| crystal | space group | case | theory | remark | result |
|---|---|---|---|---|---|
| MoSi7C8 | R3m | N substituting for C (N_C) (site 1 of 8), 3.12% N-doped | DFT-PBE | - | unit-cell parameter a 3.094 Å; cell parameter along the c axis 62.35 Å; ⟨dNN⟩ (dopant site, 4-fold coordination) 1.930 Å; relative change in volume per atom -0.353 % |
| SrCaCu2O4 | I4/mmm | neutral missing Sr atom (v_Sr), supercell size: 32 atoms, reference: pure elements | DFT-PBE | - | ΔEf 7.06 eV |
| BeNi3Al2 | Cmmm | neutral Al-on-Ni antisite (12-fold site), 24-atom cell, from the pure elements | PET-OMat-S (machine-learned potential) | - | ΔEf 1.18 eV |
| Mn2P2As3BrCl2 | Cm | - | r2SCAN+rVV10 | - | magnetic moment 0.89 μB/atom |
| (010)-oriented ZrTiO4 surface | Pc | 5.0 Å slab | DFT (LDA) | - | IP 8.05 eV |
| (11-20)-oriented NiAl surface | R-3m | 6.8 Å slab | DFT-PBEsol | - | γ_surf 1.95 J/m² |
| (11-20)-oriented NaTaO3 surface | R3c | 8.2 Å slab | rev-vdW-DF2 | - | IP 6.77 eV |
| KSnAs | - | slab model of the (10-10) surface, t ≈ 7 Å, outermost As atoms replaced with P | DFT-PBEsol | - | E_vac − E_CBM 2.69 eV |
| YScTa2O8 | P2 | - | DFT-r2SCAN | - | calculated band gap Eg 4.68 eV |
| Sc2In2AlN5 | R3m | neutral Al-on-In antisite defect (Al_In) (site 1 of 2), supercell size: 40 atoms, reference: pure elements | DFT-PBEsol | - | ΔEf -2.27 eV |
| Nb2WMo | Cmm2 | - | PET-OMAD-S (machine-learned potential) | - | volume per atom 16.5 Å³ per atom |
| (10-10)-oriented Sc2InN3 surface | P-3m1 | 5.6 Å slab | DFT-r2SCAN | doubtful: it includes the strain energy of another functional's geometry | γ_surf 3.09 J/m² |